DFT results

C2/m Al2O3(100) on P21/m HfSe3(001) was studied in r2SCAN+rVV10 with HSE06 band edges, where its valence band discontinuity ΔEv (positive if higher in the film) equals -2.17 eV and its conduction band discontinuity ΔEc (positive if higher in the film) equals 3.65 eV.
Within r2SCAN+rVV10 with HSE06 band edges, pyrochlore Ca2Ta2O7(110) on an orthorhombic GeSe(001) substrate is found to have a valence band discontinuity ΔEv (positive if higher in the film) of -1.97 eV and a conduction band discontinuity ΔEc (positive if higher in the film) of 0.41 eV.
rhombohedral AlF3(0001) on a monoclinic Nb2O5(100) substrate was studied in r2SCAN+rVV10 with HSE06 band edges, where its valence band discontinuity ΔEv (positive if higher in the film) equals -2.80 eV and its conduction band discontinuity ΔEc (positive if higher in the film) equals 3.84 eV.
Within r2SCAN+rVV10 with HSE06 band edges, P41212 TeO2(110) on R-3m YOF(0001) is found to have a valence band discontinuity ΔEv (positive if higher in the film) of 0.53 eV and a conduction band discontinuity ΔEc (positive if higher in the film) of -2.00 eV.